Simulation summary

Q: What does r2SCAN0+SOC give for rhombohedral ordered Ga0.375Al0.625P [R3m]?
A: The calculated lowest direct band-gap energy E_dir is 3.759 eV.